DFT results

Al(CH3)Cl2* → AlCl2* + CH3* on Mo(111) by harmonic transition-state theory on rev-vdW-DF2 (remark: this method missed its lab check on barriers) => log10 of the forward rate constant in s⁻¹ (200 °C) 6.9, log10 of the forward rate constant in s⁻¹ (300 °C) 7.8, log10 of the forward rate constant in s⁻¹ (400 °C) 8.5, log10 of the backward rate constant in s⁻¹ (300 °C, per site at unit coverages) 8.4, log10 of the reaction probability per collision from the gas (300 °C) 0.0
amorphous In-Zn oxide (In:Zn = 1:5), Zn atom (bonded to 4 O; 3.91 Å from the defect) at an O vacancy (charge +2; the missing O was bonded to 4 Zn; nearest metals Zn at 2.1 Å, Zn at 2.5 Å, Zn at 2.6 Å, Zn at 2.7 Å and Zn at 3.7 Å) by r²SCAN (remark: such values missed their lab check; a learned potential made the glass; includes a lasting rearrangement of the glass) => quadrupole coupling C_Q of ⁶⁷Zn -20.2 MHz, field-gradient asymmetry η 0.83
non-crystalline SiO<sub>2</sub> with 4.1 surface OH groups per square nanometer, reaction OH* + PhPO3H2 → C6H6O3P* + H2O (PhPO3H2 = phenylphosphonic acid), 1.45 nm² supercell, gas pressure 10 Pa by transition-state theory on rev-vdW-DF2//r²SCAN+rVV10 (remark: not checked against measurements; one patch of a glass that a learned potential made; the slab has a lower form) => Arrhenius activation energy of desorption of the gaseous product (250 °C) 0.53 eV, log10 of the rate constant of desorption of the gaseous product in s⁻¹ (250 °C) 10.2
gaseous ZrCl3I by PBE0-D3(BJ) => dipole moment 0.31 D, HOMO energy -8.41 eV, theoretical HOMO-LUMO gap 5.61 eV, zero-point energy 11.5 kJ/mol, standard entropy at 298 K 391 J/(mol K), harmonic wavenumber of the strongest infrared band 426 cm-1
γ-titanium monohydride (space group P4<sub>2</sub>/mmc), geometry optimized at the r²SCAN level by HSE (remark: the lattice has imaginary phonons at 295 K in one or more functionals) => mean Fermi velocity 4.93 ×10⁵ m/s
the reaction CH3C(O)CHC(CH2)O* → CH3C(CH)O* + CH2CO* on Si-terminated MnP-type RhSi(011) (axes b < a < c) by harmonic transition-state theory on rev-vdW-DF2 (remark: this method missed its lab check on barriers) => log10 of the forward rate constant in s⁻¹ (200 °C) -0.1, log10 of the forward rate constant in s⁻¹ (300 °C) 2.2, log10 of the forward rate constant in s⁻¹ (400 °C) 3.7, log10 of the backward rate constant in s⁻¹ (300 °C, per site at unit coverages) 5.6
gaseous RuCl2, name: ruthenium dichloride by ωB97M-V//ωB97X-D3(BJ) (remark: not checked against measurements) => vertical ionization energy 10.28 eV, adiabatic ionization energy 9.78 eV, vertical electron affinity 2.65 eV, adiabatic electron affinity 2.74 eV, anion vertical detachment energy 2.80 eV
amorphous InGaZnO4 of low density (5.24 g/cm³), O atom (neighbours Ga at 1.92 Å (which has 4 O), Ga at 1.94 Å (4 O), Zn at 2.00 Å (3 O), Zn at 2.34 Å (4 O); 2.68 Å from the defect) at an O vacancy (charge 0; the missing O was bonded to 2 In and 2 Zn; nearest metals In at 1.7 Å, Zn at 1.9 Å, In at 2.1 Å, Zn at 2.1 Å and Ga at 3.4 Å) by r²SCAN ΔSCF (remark: not checked against measurements; a learned potential made the glass) => core-level O 1s binding-energy shift (relative to its element's mean in the defect-free film) 0.46 eV
diamond cubic Si (space group Fd-3m), Pd on Si's site, charge -1, spin 1/2, about C1 symmetry, nucleus: Pd with 4 Si at 2.31 to 2.36 Å, part of the defect and with the most spin by DD-PBE0 on HSE06 geometries (remark: not the lowest state that a search found; the ground state is unsure) => net spin on the atom (in its Voronoi cell) 0.203 electrons
tungstenite (tungsten(IV) sulfide) (space group P6<sub>3</sub>/mmc), O-for-S substitution (O<sub>S</sub>), chemical potentials referenced to the elemental phases by r²SCAN+rVV10 with HSE06 band edges (remark: not checked against measurements) => formation energy with Fermi level in mid gap -1.37 eV, most stable charge with Fermi level in mid gap 0.00 e
the aqueous cleavage of the Si-Si bond of SiH(SiH3)2-SiH3 (a cluster model of silicon) by HF with H3O⁺, 3 further explicit waters, etchant at 1 mol/L, its parts already together, an alternative to the lowest path found, direct path with no adduct by PBE0-D3(BJ)/SMD//B3LYP-D4 (remark: this method missed its lab check) => Gibbs energy barrier at 25 °C (largest rise from the reactants or any minimum reached first) 153.0 kJ/mol
gas-phase dissociative ionization e⁻ + ZnEt(iBu) → Zn(iBu)⁺ + C2H5 + 2 e⁻ by PBE0-D3(BJ)//ωB97X-D3(BJ) (remark: not checked against measurements) => thermochemical threshold energy at 0 K 9.42 eV